compound, case, functional, remark, σ_MT(E = 100 eV) [Å²], σ_MT(E = 300 eV) [Å²], σ_MT(E = 1000 eV) [Å²], σ_MT(E = 3000 eV) [Å²]
free pair of neutral fluorine and cobalt atoms, "lowest state found, classical two-body scattering using the repulsive portion of V(R), COM collision energy", scalar-relativistic r2SCAN, not checked against measurements, 2.21, 1.26, 0.624, 0.283
free pair of neutral helium and rhenium atoms, "lowest state found, classical two-body scattering using the repulsive portion of V(R), COM collision energy", scalar-relativistic r2SCAN, not checked against measurements, 1.72, 0.907, 0.392, 0.158
an isolated pair of neutral Ga and Br atoms, "lowest electronic state found, classical scattering by the repulsive part of the potential, by centre-of-mass energy", scalar-relativistic r2SCAN, not checked against measurements, 3.92, 2.43, 1.37, 0.708
free pair of neutral lithium and yttrium atoms, "lowest state found, classical two-body scattering using the repulsive portion of V(R), COM collision energy", scalar-relativistic r2SCAN, not checked against measurements, 2.10, 1.04, 0.428, 0.156
free pair of neutral neon and selenium atoms, "lowest state found, classical two-body scattering using the repulsive portion of V(R), COM collision energy", scalar-relativistic LDA, not checked against measurements, 2.73, 1.66, 0.804, 0.364
free pair of neutral lithium and germanium atoms, "lowest state found, classical two-body scattering using the repulsive portion of V(R), COM collision energy", scalar-relativistic r2SCAN, not checked against measurements, 1.67, 0.851, 0.335, 0.127
an isolated pair of neutral O and Ga atoms, "lowest electronic state found, classical scattering by the repulsive part of the potential, by centre-of-mass energy", scalar-relativistic ωB97M-V, not checked against measurements, 2.35, 1.34, 0.636, 0.288
free pair of neutral cobalt and zinc atoms, "lowest state found, classical two-body scattering using the repulsive portion of V(R), COM collision energy", scalar-relativistic r2SCAN, not checked against measurements, 3.45, 2.14, 1.12, 0.582